Simulation summary

YNi$_3$B$_2$ (P6/mmm)
functional: r²SCAN
absorption of a small sphere in water (400 to 700 nm): 21 μm²/μm³
absorption of a small sphere in water (700 to 1350 nm): 6.8 μm²/μm³

Mg$_2$ScS$_3$ (P$\bar{3}$m1)
functional: r²SCAN
absorption of a small sphere in water (400 to 700 nm): 3.3 μm²/μm³
absorption of a small sphere in water (700 to 1350 nm): 19 μm²/μm³

CaMg$_6$In$_6$ (Immm)
functional: r²SCAN
absorption of a small sphere in water (400 to 700 nm): 8.5 μm²/μm³
absorption of a small sphere in water (700 to 1350 nm): 2.7 μm²/μm³

Zr$_3$PdS (Cmcm)
functional: r²SCAN
absorption of a small sphere in water (400 to 700 nm): 18 μm²/μm³
absorption of a small sphere in water (700 to 1350 nm): 4.5 μm²/μm³

Ca3Ni2Ga9 (Immm)
functional: r²SCAN
absorption of a small sphere in water (400 to 700 nm): 14 μm²/μm³
absorption of a small sphere in water (700 to 1350 nm): 4.3 μm²/μm³

Sr$_2$PdIn$_2$ (C2/m)
functional: r²SCAN
absorption of a small sphere in water (400 to 700 nm): 33 μm²/μm³
absorption of a small sphere in water (700 to 1350 nm): 5.7 μm²/μm³

La$_3$Ni$_2$Ga$_7$ (R$\bar{3}$m)
functional: r²SCAN
absorption of a small sphere in water (400 to 700 nm): 14 μm²/μm³
absorption of a small sphere in water (700 to 1350 nm): 4.6 μm²/μm³

LaPt4Zn (P-6m2)
functional: r²SCAN
absorption of a small sphere in water (400 to 700 nm): 15 μm²/μm³
absorption of a small sphere in water (700 to 1350 nm): 4.6 μm²/μm³

NiRh4Pt3 (I4/mmm)
functional: r²SCAN
absorption of a small sphere in water (400 to 700 nm): 8.7 μm²/μm³
absorption of a small sphere in water (700 to 1350 nm): 1.9 μm²/μm³

CaZn2Ge2 (P4/nmm)
functional: r²SCAN
absorption of a small sphere in water (400 to 700 nm): 10 μm²/μm³
absorption of a small sphere in water (700 to 1350 nm): 6.7 μm²/μm³

NbRuPd (Cmcm)
functional: r²SCAN
absorption of a small sphere in water (400 to 700 nm): 7.2 μm²/μm³
absorption of a small sphere in water (700 to 1350 nm): 3.0 μm²/μm³

Cu$_5$Sn (F$\bar{4}$3m)
functional: r²SCAN
absorption of a small sphere in water (400 to 700 nm): 16 μm²/μm³
absorption of a small sphere in water (700 to 1350 nm): 4.8 μm²/μm³

Ca4RhPd2 (R-3m)
functional: r²SCAN
absorption of a small sphere in water (400 to 700 nm): 38 μm²/μm³
absorption of a small sphere in water (700 to 1350 nm): 5.3 μm²/μm³

La4OsPtBr2 (P2/m)
functional: r2SCAN+rVV10
absorption of a small sphere in water (400 to 700 nm): 13 μm²/μm³
absorption of a small sphere in water (700 to 1350 nm): 9.6 μm²/μm³

BaPd$_4$P$_2$ (P4$_2$/mnm)
functional: r²SCAN
absorption of a small sphere in water (400 to 700 nm): 19 μm²/μm³
absorption of a small sphere in water (700 to 1350 nm): 7.7 μm²/μm³

SrIr2As2 (I4/mmm)
functional: r²SCAN
absorption of a small sphere in water (400 to 700 nm): 16 μm²/μm³
absorption of a small sphere in water (700 to 1350 nm): 8.5 μm²/μm³